DFT results

TiP2O7 (space group P21/c) by r²SCAN shifted to the HSE06 gap → refractive index in the long-wavelength limit 1.77, ion-clamped dielectric constant 3.13, refractive index at a wavelength of 589 nm 1.81, birefringence in the long-wavelength limit 0.062, birefringence value (Δn) at λ = 589 nm 0.070, Abbe's number 26
Ra$_{2}$Ca(BO$_{3}$)$_{2}$ (space group C2/m) by r²SCAN shifted to the HSE06 gap → refractive index in the long-wavelength limit 1.79, ion-clamped dielectric constant 3.19, refractive index at a wavelength of 589 nm 1.81, birefringence in the long-wavelength limit 0.071, birefringence value (Δn) at λ = 589 nm 0.075, Abbe's number 57
Na$_{3}$SiH$_{7}$ (space group C2/m) by r²SCAN shifted to the HSE06 gap → refractive index in the long-wavelength limit 1.75, ion-clamped dielectric constant 3.05, refractive index at a wavelength of 589 nm 1.79, birefringence in the long-wavelength limit 0.030, birefringence value (Δn) at λ = 589 nm 0.033, Abbe's number 22
LiRhTiO$_{4}$ (space group Imma) by r²SCAN shifted to the HSE06 gap → refractive index in the long-wavelength limit 2.31, ion-clamped dielectric constant 5.35, refractive index at a wavelength of 589 nm 2.43, birefringence in the long-wavelength limit 0.063, birefringence value (Δn) at λ = 589 nm 0.086, Abbe's number 13
C$_{15}$H$_{15}$ClCuN$_{3}$ (space group Cmc2$_{1}$) by r²SCAN+rVV10 shifted to the HSE06 gap → refractive index in the long-wavelength limit 1.74, ion-clamped dielectric constant 3.03, refractive index at a wavelength of 589 nm 1.81, birefringence in the long-wavelength limit 0.045, birefringence value (Δn) at λ = 589 nm 0.022, Abbe's number 12
Li$_{2}$Al$_{2}$Te$_{3}$Se (space group C2) by r²SCAN+rVV10 shifted to the HSE06 gap → refractive index in the long-wavelength limit 2.36, ion-clamped dielectric constant 5.58, refractive index at a wavelength of 589 nm 2.50, birefringence in the long-wavelength limit 0.024, birefringence value (Δn) at λ = 589 nm 0.036, Abbe's number 13
Ag$_{3}$CuI$_{4}$ (space group I$\bar{4}$2m) by r²SCAN+rVV10 shifted to the HSE06 gap → refractive index in the long-wavelength limit 2.19, ion-clamped dielectric constant 4.78, refractive index at a wavelength of 589 nm 2.32, birefringence in the long-wavelength limit 0.004, birefringence value (Δn) at λ = 589 nm 0.006, E$_{onset}$ (direct absorption, α = 1/μm) 2.45 eV
Dy$_{2}$W$_{3}$O$_{12}$ (space group C2/c) by r²SCAN shifted to the HSE06 gap → refractive index in the long-wavelength limit 2.03, ion-clamped dielectric constant 4.12, refractive index at a wavelength of 589 nm 2.07, birefringence in the long-wavelength limit 0.066, birefringence value (Δn) at λ = 589 nm 0.071, Abbe's number 35
GeTe2 (space group I-42d) by r²SCAN+rVV10 shifted to the HSE06 gap → refractive index in the long-wavelength limit 3.27, ion-clamped dielectric constant 10.7, refractive index at a wavelength of 589 nm 3.90, birefringence in the long-wavelength limit 0.026, birefringence value (Δn) at λ = 589 nm 0.302, E$_{onset}$ (direct absorption, α = 1/μm) 1.76 eV
C$_{9}$H$_{6}$BrClS (space group P2$_{1}$/c) by r²SCAN+rVV10 shifted to the HSE06 gap → refractive index in the long-wavelength limit 1.93, ion-clamped dielectric constant 3.71, refractive index at a wavelength of 589 nm 2.00, birefringence in the long-wavelength limit 0.254, birefringence value (Δn) at λ = 589 nm 0.302, Abbe's number 16
RbCoVSe$_{3}$ (space group P2$_{1}$/m) by r²SCAN shifted to the HSE06 gap → refractive index in the long-wavelength limit 3.05, ion-clamped dielectric constant 9.32, refractive index at a wavelength of 589 nm 2.98, birefringence in the long-wavelength limit 1.020, birefringence value (Δn) at λ = 589 nm 1.365, E$_{onset}$ (direct absorption, α = 1/μm) 1.13 eV
Cs$_{3}$ClF$_{6}$ (space group Immm) by r²SCAN shifted to the HSE06 gap → refractive index in the long-wavelength limit 1.58, ion-clamped dielectric constant 2.49, refractive index at a wavelength of 589 nm 1.60, birefringence in the long-wavelength limit 0.180, birefringence value (Δn) at λ = 589 nm 0.195, Abbe's number 42
LaBi$_{3}$Mn$_{4}$O$_{12}$ (space group Pm) by r²SCAN+U shifted to the HSE06 gap → refractive index in the long-wavelength limit 2.57, ion-clamped dielectric constant 6.61, refractive index at a wavelength of 589 nm 2.87, birefringence in the long-wavelength limit 0.111, birefringence value (Δn) at λ = 589 nm 0.222, E$_{onset}$ (direct absorption, α = 1/μm) 2.18 eV
C15H15NSe2 (space group P-1) by r²SCAN+rVV10 shifted to the HSE06 gap → refractive index in the long-wavelength limit 1.87, ion-clamped dielectric constant 3.51, refractive index at a wavelength of 589 nm 1.93, birefringence in the long-wavelength limit 0.322, birefringence value (Δn) at λ = 589 nm 0.364, Abbe's number 22
RbUBS$_{4}$ (space group P2$_{1}$/m) by r²SCAN shifted to the HSE06 gap → refractive index in the long-wavelength limit 2.30, ion-clamped dielectric constant 5.27, refractive index at a wavelength of 589 nm 2.52, birefringence in the long-wavelength limit 0.196, birefringence value (Δn) at λ = 589 nm 0.334, E$_{onset}$ (direct absorption, α = 1/μm) 2.15 eV
RbSH (space group P21/m) by r²SCAN+rVV10 shifted to the HSE06 gap → refractive index in the long-wavelength limit 1.69, ion-clamped dielectric constant 2.85, refractive index at a wavelength of 589 nm 1.72, birefringence in the long-wavelength limit 0.005, birefringence value (Δn) at λ = 589 nm 0.011, Abbe's number 27
ScSeCl (space group P4$_{2}$/mmc) by r²SCAN+rVV10 shifted to the HSE06 gap → refractive index in the long-wavelength limit 2.34, ion-clamped dielectric constant 5.48, refractive index at a wavelength of 589 nm 2.53, birefringence in the long-wavelength limit 0.273, birefringence value (Δn) at λ = 589 nm 0.426, E$_{onset}$ (direct absorption, α = 1/μm) 2.93 eV
BaGePoO6 (space group P-6c2) by r²SCAN shifted to the HSE06 gap → refractive index in the long-wavelength limit 1.95, ion-clamped dielectric constant 3.79, refractive index at a wavelength of 589 nm 2.01, birefringence in the long-wavelength limit 0.102, birefringence value (Δn) at λ = 589 nm 0.129, Abbe's number 17
Rb2NaAlSb2 (space group Ibam) by r²SCAN+rVV10 shifted to the HSE06 gap → refractive index in the long-wavelength limit 2.66, ion-clamped dielectric constant 7.06, refractive index at a wavelength of 589 nm 3.36, birefringence in the long-wavelength limit 0.166, birefringence value (Δn) at λ = 589 nm 0.288, E$_{onset}$ (direct absorption, α = 1/μm) 2.07 eV
NaCaAlH$_{6}$ (space group F$\bar{4}$3m) by r²SCAN shifted to the HSE06 gap → refractive index in the long-wavelength limit 1.92, ion-clamped dielectric constant 3.70, refractive index at a wavelength of 589 nm 1.98, Abbe's number 21, E$_{onset}$ (direct absorption, α = 1/μm) 4.43 eV, calculated optical absorption onset relative to E$_{g}$ 1.22 eV
Ba$_{3}$CoRu$_{2}$O$_{9}$ (space group Cmcm) by r²SCAN+U shifted to the HSE06 gap → refractive index in the long-wavelength limit 2.44, ion-clamped dielectric constant 5.96, refractive index at a wavelength of 589 nm 2.76, birefringence in the long-wavelength limit 0.144, birefringence value (Δn) at λ = 589 nm 0.341, E$_{onset}$ (direct absorption, α = 1/μm) 2.38 eV
CaFe$_{2}$O$_{4}$ (space group Cmcm) by r²SCAN+U shifted to the HSE06 gap → refractive index in the long-wavelength limit 2.21, ion-clamped dielectric constant 4.90, refractive index at a wavelength of 589 nm 2.32, birefringence in the long-wavelength limit 0.040, birefringence value (Δn) at λ = 589 nm 0.057, Abbe's number 14
MnTl2SiPo4 (space group I-42m) by r²SCAN+rVV10 shifted to the HSE06 gap → refractive index in the long-wavelength limit 3.80, ion-clamped dielectric constant 14.4, refractive index at a wavelength of 589 nm 4.50, birefringence in the long-wavelength limit 0.028, birefringence value (Δn) at λ = 589 nm 0.384, E$_{onset}$ (direct absorption, α = 1/μm) 0.99 eV
BaTeO$_{3}$ (space group P2$_{1}$) by r²SCAN shifted to the HSE06 gap → refractive index in the long-wavelength limit 1.74, ion-clamped dielectric constant 3.03, refractive index at a wavelength of 589 nm 1.78, birefringence in the long-wavelength limit 0.069, birefringence value (Δn) at λ = 589 nm 0.077, Abbe's number 31
C11H10N4O (space group Aea2) by r²SCAN+rVV10 shifted to the HSE06 gap → refractive index in the long-wavelength limit 1.86, ion-clamped dielectric constant 3.45, refractive index at a wavelength of 589 nm 1.92, birefringence in the long-wavelength limit 0.326, birefringence value (Δn) at λ = 589 nm 0.379, Abbe's number 18
GaF$_{3}$ (space group Cmcm) by r²SCAN shifted to the HSE06 gap → refractive index in the long-wavelength limit 1.40, ion-clamped dielectric constant 1.96, refractive index at a wavelength of 589 nm 1.41, birefringence in the long-wavelength limit 0.001, birefringence value (Δn) at λ = 589 nm 0.001, Abbe's number 99 [measured: GaF3 (R-3c): refractive index 1.457 (at 589 nm, only one index listed)]
Ca$_{2}$Pb (space group Pnma) by r²SCAN shifted to the HSE06 gap → refractive index in the long-wavelength limit 4.00, ion-clamped dielectric constant 16.0, refractive index at a wavelength of 589 nm 4.05, birefringence in the long-wavelength limit 0.246, birefringence value (Δn) at λ = 589 nm 1.100, E$_{onset}$ (direct absorption, α = 1/μm) 1.10 eV
AuScAs$_{2}$O$_{7}$ (space group C2) by r²SCAN shifted to the HSE06 gap + SOC → refractive index in the long-wavelength limit 1.93, ion-clamped dielectric constant 3.71, refractive index at a wavelength of 589 nm 1.97, birefringence in the long-wavelength limit 0.081, birefringence value (Δn) at λ = 589 nm 0.083, Abbe's number 28
AgNiCl$_{4}$ (space group P2/m) by r²SCAN+U+rVV10 shifted to the HSE06 gap → refractive index in the long-wavelength limit 2.67, ion-clamped dielectric constant 7.11, refractive index at a wavelength of 589 nm 1.73, birefringence in the long-wavelength limit 0.792, birefringence value (Δn) at λ = 589 nm 0.967, E$_{onset}$ (direct absorption, α = 1/μm) 1.16 eV
CaCd$_{3}$O$_{4}$ (space group Cmmm) by r²SCAN shifted to the HSE06 gap → refractive index in the long-wavelength limit 2.14, ion-clamped dielectric constant 4.58, refractive index at a wavelength of 589 nm 2.25, birefringence in the long-wavelength limit 0.006, birefringence value (Δn) at λ = 589 nm 0.006, E$_{onset}$ (direct absorption, α = 1/μm) 2.62 eV
Ca4Ta2O9 (space group Pbcn) by r²SCAN shifted to the HSE06 gap → refractive index in the long-wavelength limit 1.89, ion-clamped dielectric constant 3.57, refractive index at a wavelength of 589 nm 1.92, birefringence in the long-wavelength limit 0.066, birefringence value (Δn) at λ = 589 nm 0.070, Abbe's number 43
CaMnTeO$_{6}$ (space group P312) by r²SCAN+U shifted to the HSE06 gap → refractive index in the long-wavelength limit 2.01, ion-clamped dielectric constant 4.03, refractive index at a wavelength of 589 nm 2.07, birefringence in the long-wavelength limit 0.151, birefringence value (Δn) at λ = 589 nm 0.175, Abbe's number 23